Computed values

cubic aluminum arsenide, C atom occupying an As lattice site, in its lowest form at each charge; HSE06 (remark: not checked against measurements); relaxation volume (charge -1, Fermi level at the valence band top) -29.4 Å³; relaxation volume (charge -1, Fermi level at the conduction band bottom) -25.9 Å³; slope of the formation energy with tensile biaxial strain in the (001) plane (charge -1, Fermi level at the valence band top) 145 meV/%; slope of the formation energy with tensile strain under uniaxial stress along [110] (charge -1, Fermi level at the valence band top) 71 meV/%
pre-fluorinated monoclinic HfO2(-111) (rearranged, F-bearing) that has lost 1.5 O/nm² and gained 2 F in place of each lost atom, removal of one surface atom as HfF4(g), 1.31 nm² cell; r²SCAN+rVV10 (remark: not checked against measurements; a rebuilt layer, which a real surface needn't reach; an upper bound); removal energy (at the easiest site found, with any ligands taken from the surface) 2.74 eV
gaseous AlOCl2, name: dichlorooxoaluminium; ωB97M-V//ωB97X-D3(BJ); change in the cation's energy on relaxing from the neutral's geometry (the cation is rearranged) -1.85 eV; change in the anion's energy on relaxing from the neutral's geometry -0.52 eV
reaction Cu(cyclo[CH2CH2CHCHCH2CHCHCH])* → Cu* + cyclo[CH2CH2CHCHCH2CHCHCH]* on Al-terminated θ-CuAl2(001); r²SCAN+rVV10//rev-vdW-DF2 (remark: the same calculation in rev-vdW-DF2 missed its lab check; the saddle has no imaginary mode on a rigid slab; the surface itself rearranges); activation barrier from the adsorbed reactant 0.58 eV
NiAl bicrystal (CsCl structure type) with Ni atoms replaced by Cu at its Σ9 (221)[1-10] symmetric tilt boundary, 4.06 solute atoms per nm²; PBEsol + Landauer transport (remark: the same calculation in r2SCAN missed its lab check on pure metals' clean boundaries; a lower structure may exist; may not be converged); specific resistance added to the clean boundary's -0.11 fΩ m²; specific resistance 0.953 fΩ m²; mean electron reflection probability 50.3 %; Landauer conductance per area 0.5282 ×10¹⁵ S/m²
RuH(PF3)* → RuH* + PF3* on Al-terminated RuAl(100); harmonic transition-state theory on RPBE//rev-vdW-DF2 (remark: an adsorbate has partly split); log10 of the backward rate constant in s⁻¹ (300 °C, per site at unit coverages) 1.1
AlH(CH3)2 adsorbate on the Al/Ir-terminated IrAl(110) facet; RPBE//rev-vdW-DF2 (remark: the same calculation in rev-vdW-DF2 missed its lab check on binding energies; a bond is so stretched that an adsorbate may be little more than its pieces); harmonic free energy of adsorption at 10 Pa (200 °C) -0.85 eV; harmonic free energy of adsorption at 10 Pa (300 °C) -0.59 eV; harmonic free energy of adsorption at 10 Pa (400 °C) -0.34 eV
the gas-phase ion-pair formation e⁻ + InF(OH) → InF⁺ + OH⁻ + e⁻; r²SCAN-D4//ωB97X-D3(BJ) (remark: not checked against measurements); thermochemical threshold energy at 0 K 9.90 eV